Simulation summary

According to DFT (PBEsol), the band of the torsion of CH3 bonded to N (mixed with the rock of CH3 bonded to N; one mode per cell) at the reacting site before the step O-H* + O-Hf(C5H5)(NMe2)2* → (O)2Hf(C5H5)(NMe2)* + HNMe2 (earlier: HfCp(NMe2)3 binds at O-H and loses NMe2 as HNMe2) on amorphous SiO2 with 4.1 OH per nm² (1.5 nm² cell) (remark: not checked against measurements; one small patch, and a learned potential made the glass) has an IR intensity per cell with the field normal to the surface of 0.2 km/mol. According to r2SCAN+rVV10, the band of the Si-Si stretch of SiH2 bonded to two Si (mixed with the motion of the slab's own bonds; Si-Si stretch of SiH2 bonded to Si; one mode per cell) at the reacting site after the step Si2H6(g) → Si2H5* + H* (at the two atoms of one dimer (bare Si and bare Si)) on adsorbate-free Si(001)-(2x1) (computational cell 2.4 nm² in area) (remark: not checked against measurements; this method's intensities are noisy on Si and Ge, and weak ones by twofold or more; the product may have lower forms) has an IR intensity per cell with the field normal to the surface of 0.1 km/mol.